Computed values

Crystal  Space group  Case  Theory  Remark  Result
VPtSe3Te  -  point defect I(Se) (site 3 of 3) in a sheet, x_I = 5.56%  PBEsol  doubtful  vacuum work function 4.7 eV
VFeSb  #194  neutral point defect v(Sb), 36-atom supercell  r2SCAN  doubtful  average outward movement of the atoms coordinating the defect site -0.325 Å; maximum atomic displacement in the host lattice 1.451 Å
ordered Cd0.6Zn0.4S  -  (100)-oriented slab, approximately 8 Å thick, {110} in cubic notation, with oxygen replacing the outermost sulfur  PBEsol  -  mean nearest-neighbour distance 2.106 Å; vertical distance between the top and bottom atoms 5.064 Å; nearest-neighbor distance between a substituted site and the rest of the film 1.922 Å
TaNi4Ga(1 0 0) surface  #12  4.2 Å thick layer  r2SCAN  -  surface energy γ 2.0 J/m^2
Nb5Se4  I4/m  Cl substituting for Se, 1 in 12  HSE06  -  D(E) averaged from about 0.4 eV below to about 0.4 eV above E_F 0.409 states/eV per atom
MnPd2Al4  #12  -  TM  -  D(E) averaged from about 0.4 eV below to about 0.4 eV above E_F 0.512 states/eV per atom; spin polarisation near the Fermi level -37.82 %; largest single-site spin moment (m_max) 2.900 μ_B
Sc3RhGa3Si2  #157  point defect Zr(Sc), 1 out of 9  r2SCAN  -  cell length a 6.579 Å; c lattice constant 4.025 Å; average bond length at the dopant site (15 nearest neighbors) 3.083 Å; relative variation of the volume per atom -0.067 %
TiV5Sb2  #115  neutral point defect v(V) (site 1 of 2), 32-atom supercell  rMS-RPBEl  -  D(E) averaged from about 0.4 eV below to about 0.4 eV above E_F 0.986 states/eV per atom